r2SCAN+rVV10 run on Rb2HgPdBr6 (space group I4/mmm) finished: electron band mass = 0.40 m_e
DFT-r2SCAN run on Lu2Ti4O11 (space group C2/c) finished: electron band mass = 5.20 m_e
r2SCAN+U run on FeTiMoO6 (space group P42nm, No. 102) finished: electron band mass = 1.90 m_e
DFT-r2SCAN run on Bi3O2(AsO4)2 (space group P-1, No. 2) finished: electron band mass = 25.00 m_e
r2SCAN+rVV10 run on Cs2TlYCl6 (space group P21/c, No. 14) finished: electron band mass = 1.10 m_e
r2SCAN+rVV10 run on C10H16N2O8Pd (space group P1, No. 1) finished: electron band mass = 27.00 m_e
DFT-r2SCAN run on Tl2UPuO6 (space group Fm-3m, No. 225) finished: electron band mass = 16.00 m_e
r2SCAN+U+rVV10 run on Rb3TiCl6 (space group P-1) finished: electron band mass = 9.00 m_e
DFT-r2SCAN run on RbCuCdF6 (space group Imma, No. 74) finished: electron band mass = 3.70 m_e
r2SCAN+U run on MnPtHfO6 (space group P42nm, No. 102) finished: electron band mass = 1.40 m_e
DFT-r2SCAN run on ScCm2TaO7 (space group Imma) finished: electron band mass = 0.84 m_e
r2SCAN+rVV10 run on NaBeCl3 (space group P-1, No. 2) finished: electron band mass = 0.47 m_e